## MgTe (No. 160)
PBEsol results
aggregate shear-wave velocity VS: 1.735 km s⁻¹
elastic-constant Debye temperature TD: 180.6 K

## PtFrF₆ (No. 166)
PBEsol results
remark: doubtful
volume per atom: 19 A^3/atom

## AuZr₂Hf (No. 123)
r2SCAN results
volume per atom: 21 A^3/atom

## SrIrAs (P63/mmc)
HSE12s results
density of states N(E) averaged over approximately EF ± 0.2 eV: 0.661 states/eV per atom
polycrystalline shear modulus in the Voigt-Reuss-Hill approximation: 35.80 GPa
isotropic Young's modulus in the Voigt–Reuss–Hill (VRH) scheme: 95.12 GPa
elastic constant C11: 199.1 GPa
elastic constant C12: 131.0 GPa
elastic constant C13: 39.76 GPa